First-principles data

With GGA-PBEsol, we obtain for rhombohedral Sn2TiS3Se3 (R3, No. 146) (remark: doubtful: it includes the strain energy of another functional's geometry) a ΔEf of -0.66 eV/atom. Calculations on rhombohedral NiIrGe2Si2 (R-3m, No. 166) with MACE-MPA-0 (machine-learned potential) (remark: without LO-TO splitting) yield a highest phonon wavenumber at q = 0 (without LO–TO splitting) of 319 cm^-1.